Calculated properties

## Ni8 Ta1 [No. 139]
r2SCAN results
average Bader charge of Ta: 1.38 e
average Bader charge of Ni: -0.17 e

## Li2 Sn5 [No. 127]
r2SCAN results
average Bader charge of Li: 0.87 e
average Bader charge of Sn: -0.35 e

## Cu1 F8 K2 [No. 12]
r2SCAN results
average Bader charge of K: 0.92 e
average Bader charge of Cu: 1.82 e
average Bader charge of F: -0.46 e

## Cu2 Hf1 S4 Tl2 [No. 12]
r2SCAN results
average Bader charge of Tl: 0.62 e
average Bader charge of Cu: 0.47 e
average Bader charge of Hf: 2.22 e
average Bader charge of S: -1.10 e

## Y6SiP2S3 [C2/m]
r2SCAN results
average Bader charge of Y: 1.80 e
average Bader charge of Si: -2.10 e
average Bader charge of P: -1.99 e
average Bader charge of S: -1.57 e

## Y11Ag4In9 [Cmmm]
r2SCAN results
average Bader charge of Y: 1.51 e
average Bader charge of Ag: -1.46 e
average Bader charge of In: -1.19 e

## Cs3 F8 Re1 [No. 186]
r2SCAN results
average Bader charge of Cs: 0.93 e
average Bader charge of Re: 2.91 e
average Bader charge of F: -0.71 e

## Fe2 O12 Se3 [No. 14]
r2SCAN+U results
average Bader charge of Fe: 2.07 e
average Bader charge of Se: 3.06 e
average Bader charge of O: -1.11 e

## Ca5 O15 Ta4 [No. 164]
r2SCAN results
average Bader charge of Ca: 1.64 e
average Bader charge of Ta: 2.99 e
average Bader charge of O: -1.35 e

## Cl3 Li1 Mg1 [No. 12]
r2SCAN results
average Bader charge of Li: 0.92 e
average Bader charge of Mg: 1.74 e
average Bader charge of Cl: -0.89 e

## La3 Ni3 Ru1 [No. 12]
r2SCAN results
average Bader charge of La: 1.25 e
average Bader charge of Ni: -0.90 e
average Bader charge of Ru: -1.06 e

## Mo1 Pd3 Pt3 [No. 176]
r2SCAN results
average Bader charge of Mo: 1.27 e
average Bader charge of Pd: -0.02 e
average Bader charge of Pt: -0.41 e